Calculated properties

r²SCAN molecular dynamics predicts that the Sb PKA in gallium(III) antimonide in F4̄3m (PKA coordinated by 4 Ga, 144-atom supercell, 0 K, recoil direction [1 0.08 0.09], 55° from the direction to a bonded neighbor, impact parameter 1.6 Å with the Ga atom 4.8 Å ahead) (remark: not checked against measurements; the atoms were still rearranging at a trajectory's end; from the kinematics of one head-on collision with a free atom) has a minimum H ion energy to give the threshold recoil (for any lasting damage) of 384 eV, a minimum He ion energy to give the threshold recoil (for any lasting damage) of 101 eV, a minimum B ion energy to give the threshold recoil (for any lasting damage) of 41.7 eV, a minimum F ion energy to give the threshold recoil (for any lasting damage) of 26.8 eV, a minimum Ar ion energy to give the threshold recoil (for any lasting damage) of 16.8 eV and a minimum As ion energy to give the threshold recoil (for any lasting damage) of 13.3 eV.
r²SCAN+rVV10+SOC gives substitutional tantalum on the tungsten sublattice of a suspended 2H-WS₂ monolayer at 2% compressive biaxial strain (remark: depends on the cell's size; a carrier spreads over the cell; such values missed their lab check) a transition level above valence band (0/-1) of 0.47 eV, a transition level below conduction band (0/-1) of 1.29 eV and a transition level relative to the vacuum level (0/-1) of -5.19 eV.
PBEsol predicts that Zn-site Al in zinc(II) selenide (defect charge of +1) has a distance from Al to Se (the 4 nearest Se) of 2.42 Å and a stretching force constant between Al and Se (the 4 nearest Se) of 5.7 eV/Å².
r²SCAN+rVV10 gives a free-standing ZrO₂ slab (parent phase: antipolar orthorhombic Pbca, orientation: (001), cation layers: 6) (10.1 × 5.3 × 5.1 Å indexing cell, bare, 1 Zr replaced by La and 1 H in interstitial sites per 53 Å² cell, dopants in the second cation layer) (remark: not checked against measurements) a mean change on doping in the bond vectors of cation layer 1 (counted from the face near the dopants) of 0.65 Å, a mean change on doping in the bond vectors of cation layer 2 (counted from the face near the dopants) of 0.49 Å, a mean change on doping in the bond vectors of cation layer 3 (counted from the face near the dopants) of 0.10 Å, a mean change on doping in the bond vectors of cation layer 4 (counted from the face near the dopants) of 0.04 Å, a mean change on doping in the bond vectors of cation layer 5 (counted from the face near the dopants) of 0.02 Å and a mean change on doping in the bond vectors of cation layer 6 (counted from the face near the dopants) of 0.01 Å.
LDA on r²SCAN+rVV10 geometries predicts that a substrate-free Hf₀.₅Zr₀.₅O₂ film 7 cation layers thick, cut parallel to the (110) plane of the tetragonal P42/nmc crystal (clean slab, Hf and Zr on alternating planes, indexed to a 3.6 × 3.6 × 5.2 Å bulk cell) (remark: not checked against measurements; the film left that phase as it relaxed, and what it became depends on the search) has a magnitude of the difference between its faces' vacuum levels of 0.06 eV.
PBEsol predicts that the band of the Si-C stretch of CH3 bonded to Si (mixed with the wag of SiH2 bonded to C and Si; one mode per cell) at the reacting site after the step SiH3CH3(g) → SiH2CH3* + H* (at the two atoms of one dimer (bare Si and bare Si)) on clean Si₀.₂₅Ge₀.₇₅(001) (2 × 1) (2.5 nm² supercell) (remark: the product may have lower forms) has a mean length of the stretching bonds of 1.876 Å.
PBEsol on r²SCAN+rVV10 geometries gives an M-phase (P21/c) ZrO₂ (1̄11) film with 6 layers of metal ions and vacuum on both sides (with 2 H2O taken up on each face, doped with 1 Si for Zr per 44 Å² cell, dopants in the second cation layer) (remark: not checked against measurements) a solution energy (taking up α-cristobalite and giving off monoclinic ZrO2) of 1.497 eV per Si.
r²SCAN+rVV10 + transition-state theory with a kT/h prefactor gives an O vacancy near the interface of amorphous Al2O3 on SnO(001) (2.7 Å into the SnO from interface 1, total charge 0, reaction: the O vacancy + H2 → 2 H on its cations) (remark: one path at one site in one model; not checked against measurements) a log10 of the zero-point-corrected forward rate per second (at 125 °C) of 0.5, a log10 of the zero-point-corrected forward rate per second (at 400 °C) of 5.8, a log10 of the zero-point-corrected reverse rate per second (at 125 °C) of 1.7 and a log10 of the zero-point-corrected reverse rate per second (at 400 °C) of 6.5.
r2SCAN gives an O atom (bonded to 2 In and 2 Ga; 2.88 Å from the defect) at interstitial H (charge -1; as a hydroxyl; nearest metals Ga at 2.5 Å, In at 2.7 Å, In at 2.8 Å, In at 3.0 Å and In at 3.1 Å) in a-In-Ga-O (cation ratio In:Ga = 2:1) (remark: not checked against measurements; a learned potential made the glass; it may ionize in a larger cell; metals trap two of the electrons, and in HSE06 such forms are almost never as stable as charge +1; includes a lasting rearrangement of the glass; without the cell's charged background, about 0.2 eV higher per unit of positive charge; with the core hole its sign may differ) an initial-state O 1s binding-energy shift (relative to its element's mean in the defect-free film) of 0.17 eV and an initial-state O 1s binding-energy shift (relative to the same atom without the defect) of -0.31 eV.
B3LYP-D4/C-PCM gives Si-C oxidation in Si(OH)₂F-CH₂SiH₃ (SiC or SiCO cluster model) by H₂O₂, aqueous (stepwise oxidation mechanism, 3 additional explicit waters, etchant concentration 1 mol/L) (remark: this method missed its lab check) a Gibbs energy rise at 25 °C (between the two points that set ωB97M-V's barrier) of 127.8 kJ/mol.
r2SCAN predicts that the 6 Ga atoms in amorphous indium gallium zinc oxide with an atomic ratio of In:Ga:Zn = 10:1:1 (quenched structure 5, no defects) (remark: not checked against measurements; a learned potential made the glass) has a standard deviation over atoms of the initial-state Ga 1s shift of 0.19 eV, a lowest initial-state Ga 1s binding-energy shift (relative to their mean) of -0.32 eV and a highest initial-state Ga 1s binding-energy shift (relative to their mean) of 0.32 eV.
HSE06 gives Ta replacing Al near the interface of an amorphous Al₂O₃ layer on amorphous InGaZnO₄ (4-coordinated site (all O) in amorphous Al₂O₃, 0.4 Å away from interface 2) (remark: one site in one model) a net spin moment (charge state +2) of 0.00 μB, a length of the Ta atom's shortest bond, to O (charge state +2) of 1.875 Å and an intrinsic atomic orbital (IAO) charge of the Ta atom (charge state +2) of 1.82 e.
HSE06 gives a vacancy–S defect pair (V_N–S_N) in gallium(III) nitride (charge +1, spin 1/2, about C1 symmetry, nucleus: Ga with 4 N at 1.94 to 1.95 Å, 3.16 Å from the atom with the most spin) a quadrupole coupling eQVzz/h of ⁶⁹Ga of 5.03 MHz, a field-gradient asymmetry η of 0.57, a net spin on the atom (in its Voronoi cell) of 0.009 electrons, a net s spin on the atom (in its PAW sphere) of 0.003 electrons, a net p spin on the atom (in its PAW sphere) of 0.005 electrons and a net d spin on the atom (in its PAW sphere) of 0.001 electrons.
PBE0-D3(BJ)//ωB97X-D3(BJ) predicts that gas-phase ligand exchange between TiH₂Cl₂ and SiH₄ to form TiH₃Cl and SiH₃Cl (remark: not checked against measurements) has a reaction enthalpy at 298 K of 123.2 kJ/mol.
PBEsol gives ruthenium metal in Fm3̄m (relaxed shear on the (111) plane in the [112̄] direction at a fixed hydrostatic pressure of −2 GPa, stress and strain measured from equilibrium at that pressure) (remark: past the first instability in r2SCAN) a true shear stress (at 10.5% shear strain) of 15.9 GPa, a true shear stress (at 14% shear strain) of 20.0 GPa, a true shear stress (at 17.5% shear strain) of 22.9 GPa, a true shear stress (at 21% shear strain) of 24.2 GPa and a true shear stress (at 24.5% shear strain) of 23.4 GPa.
PBE0-D3(BJ) on r²SCAN+rVV10 geometries gives the reaction Y-O + HBr → Y-Br + H-O of one molecule with one Y-O bond in non-crystalline Y₂O₃ (reaction at one typical 2.2 Å bond, where the attacked Y has 6 O ligands and the departing O binds 4 Y at 104°, 106° and 134° to that bond) (remark: a learned potential made the glass) a calculated gap of the cell at Γ (before the molecule comes) of 5.94 eV.
PBEsol on HSE06 geometries gives a vacancy–F defect pair (V_Mg–F_O) in magnesia (charge +1, spin 1, about Cs symmetry, nucleus: O with 5 Mg at 2.12 to 2.23 Å, with the most spin) (remark: HSE06, which gave the structure, may spread the hole too far) an isotropic ¹⁷O hyperfine coupling a of -11.3 MHz, an axial ¹⁷O hyperfine coupling b (A∥ = a + 2b) of -32.1 MHz, a quadrupole coupling eQVzz/h of ¹⁷O of -7.42 MHz and a net spin on the atom (in its Voronoi cell) of 0.485 electrons.
r2SCAN predicts that a free-standing 1.18 nm thick (110) film of HfSi2 in Cmcm (20 atomic layers, both faces Si-terminated and cut 0.38 Å above the next Si layer) has a relaxed interlayer spacing (layers 1 and 2 from the top) of 0.321 Å, a relaxed interlayer spacing (layers 2 and 3 from the top) of 0.952 Å and a relaxed interlayer spacing (layers 3 and 4 from the top) of 0.383 Å.
DD-RSH-CAM gives As-site Ge in ordered AlSb₀.₇₅As₀.₂₅ in P4̄3m (ordered alloy) (remark: this method missed its lab check) a highest stable charge of 0.00 e and a lowest stable charge of -1 e.
LAK on r²SCAN geometries gives an O atom (bonded to 2 Ga and 1 Zn; 3.08 Å from the defect) at interstitial H (charge -1; as a hydroxyl; nearest metals Zn at 2.3 Å, Ga at 2.4 Å, Zn at 2.9 Å, Ga at 2.9 Å and Ga at 3.1 Å) in a-Ga-Zn-O (cation ratio Ga:Zn = 2:1) (remark: such values missed their lab check; a learned potential made the glass; metals trap two of the electrons; includes a lasting rearrangement of the glass) a quadrupole coupling C_Q of ¹⁷O of 5.01 MHz.
r2SCAN gives migration of interstitial O along the Σ5 (310) symmetric tilt grain boundary about [001] in CsCl-structured RhAl (remark: not checked against measurements) a segregation energy from the same defect in bulk RhAl (negative if bound) of -2.87 eV.
RPBE//r²SCAN+rVV10 gives the reaction (O)2Sn(NMe2)2* + H2O → (O)2Sn(NMe2)(OH)* + HNMe2 (co-reactant's ligand exchange; following O-H* + Sn(NMe2)4 → O-Sn(NMe2)3* + HNMe2 and then O-H* + O-Sn(NMe2)3* → (O)2Sn(NMe2)2* + HNMe2; the grafted Sn is bonded to two O of the surface) on amorphous SiO2 with 4.1 OH per nm² (1.45 nm² cell) (remark: not checked against measurements; one patch of a glass that a learned potential made) an adsorption energy before reaction (negative if bound) of -0.20 eV, a reaction energy (from the separated reactants to the separated products) of -0.25 eV, a reaction energy (from the separated reactants to the separated products, at the best site found) of -0.55 eV, a reaction energy (from the separated reactants to the adsorbed products, before desorption) of -0.97 eV and a desorption energy of the gaseous product of 0.72 eV.
ωB97X-D3(BJ) predicts that the reactant complex of the gas-phase protolysis Si(CH3)3(N(CH3)2) + CH3C(O)OH → Si(CH3)3(OC(CH3)(O)) + HN(CH3)2 (S = 0) has an entropy at 298 K and 1 bar relative to the separated reactants of -167.1 J/(mol K) and a total Hirshfeld charge on the first reactant's atoms of 0.11 e.
r2SCAN gives an O atom (bonded to 1 In and 3 Zn; 3.16 Å from the defect) at an O vacancy holding one H (charge +1; as H on metal; the missing O was bonded to 2 In and 2 Zn; nearest metals Zn at 1.9 Å, Zn at 2.2 Å, In at 2.4 Å, In at 2.4 Å and Zn at 3.1 Å) in a-In-Zn-O (cation ratio In:Zn = 1:3) (remark: not checked against measurements; a learned potential made the glass; without the cell's charged background, about 0.2 eV higher per unit of positive charge; with the core hole its sign may differ) an initial-state O 1s binding-energy shift (relative to its element's mean in the defect-free film) of 0.36 eV and an initial-state O 1s binding-energy shift (relative to the same atom without the defect) of 0.19 eV.
r²SCAN+rVV10 predicts that an isolated aluminum adatom on the (111) surface of gold subjected to 3% tensile biaxial strain has an energy in the hcp hollow less that in the fcc hollow of 0.008 eV.
PBE0-D3(BJ) on r²SCAN+rVV10 geometries predicts that the reaction As-As + H2 → As-H + H-As of one molecule with one As-As bond in non-crystalline As₂Se₃ (scissile homonuclear As–As bond of 2.54 Å, picked for low TS energy, attacked As bound to 2 Se and 1 As, leaving As bound to 2 Se and 1 As at angles of 84° and 99° to the bond) (remark: the same calculation in r2SCAN+rVV10 missed its lab check on reaction energies; a learned potential made the glass) has a reaction energy (from the free gas and the empty glass, negative if favourable) of 0.64 eV.
PBEsol ΔSCF on HSE06 geometries predicts that a C atom (bonded to 1 H at 1.08 Å and 3 Si at 1.89 to 2.13 Å; 3.1 Å from the defect's centre; 0.5 Å into the amorphous SiO2 from the interface at the Si face (0001) of 4H-SiC) at interstitial H (charge -1; 0.6 Å into the amorphous SiO2 from the interface at the Si face (0001) of 4H-SiC) in a stack of SiO₂ on the basal planes of 4H-SiC (remark: atoms' shifts narrowly missed their lab check; one small model of the interface; atoms move off their sites; includes this model's interface dipole) has a core-level C 1s binding-energy shift (relative to the mean line inside the 4H-SiC without the defect) of -1.31 eV, an initial-state part of the C 1s shift (relative to the mean line inside the 4H-SiC without the defect) of -1.22 eV and a final-state (screening) part of the C 1s shift (relative to the mean line inside the 4H-SiC without the defect) of -0.09 eV.
ωB97X-D3(BJ) predicts that the transition state of the gas-phase ligand exchange GaF3 + GeH4 → GaHF2 + GeH3F (singlet path) has a magnitude of the imaginary frequency of 306 cm-1, a Ga-Ge distance (additional bond between the two reactants) of 2.90 Å, a Ga-Ge Mayer bond order (additional bond between the two reactants) of 0.18 and a total Hirshfeld charge on the first reactant's atoms of -0.22 e.
r²SCAN+rVV10 predicts that a freestanding anatase (I41/amd) TiO₂ (101) slab with 4 cation layers (2×1 cell, 1 × (O → 2 Cl) on each face, 39 Å² cell) (remark: not checked against measurements) has a surface energy (mean of both faces, relative to the crystal and free HCl and H2O at 0 K) of 0.41 J/m2, an energy change from the bare film (per O replaced by 2 Cl, taking up HCl and giving off H2O, negative if favorable) of -1.037 eV, a magnitude of the difference between its faces' vacuum levels of 0.00 eV and a change in ionisation energy from the bare film (from the bulk band edge, mean of both faces) of 1.05 eV.
transition-state theory with Eckart tunneling on r²SCAN-D4//ωB97X-D3(BJ) predicts that the gas-phase proton-transfer reaction TiF₄ + CH₃SH → Ti(CH₃S)F₃ + HF (remark: the same calculation in ωB97M-V missed its lab check on rates) has a log10 of the rate constant in cm³ molecule⁻¹ s⁻¹ (100 °C, high-pressure limit) of -21.9, a log10 of the rate constant in cm³ molecule⁻¹ s⁻¹ (200 °C, high-pressure limit) of -20.2, a log10 of the rate constant in cm³ molecule⁻¹ s⁻¹ (300 °C, high-pressure limit) of -19.0 and a log10 of the rate constant in cm³ molecule⁻¹ s⁻¹ (400 °C, high-pressure limit) of -18.2.
PBEsol ΔSCF on r²SCAN+rVV10 geometries gives an O atom (in C3H8AlO2; bonded to H and Al; accepting an H bond from O) of the adsorbed product of the step O-AlMe(OiPr)* + H2O → O-Al(OH)(OiPr)* + CH4 (earlier: AlMe2(OiPr) monomer binds at O-H and loses Me as CH4) on (0001) face of hexagonal-phase La₂O₃ after hydroxylation, with OH at an areal density of 10.0 nm⁻² (at a coverage of 0.83/nm²) (remark: its lab check passed, but had no case like this; one of several forms of this termination; the surface is metastable, as it has a lower form; the product may have lower forms; a little less sure, as it converged slowly) a core-level O 1s binding energy (from the vacuum level of the adsorbate-free surface, calibrated to one measured line) of 535.78 eV.
RPBE//r²SCAN+rVV10 predicts that the reaction GaMe3 → GaMe2* + Me* (dissociative adsorption) on adsorbate-free Al(111) (surface cell area 1.10 nm²) (remark: r2SCAN+rVV10 missed its lab check on barriers) has an activation barrier (from the adsorbed state) of 0.08 eV, a transition-state energy (relative to the separated reactants) of 0.41 eV, a reverse barrier of 0.21 eV and an overall barrier (largest rise from any state to a later one) of 0.41 eV.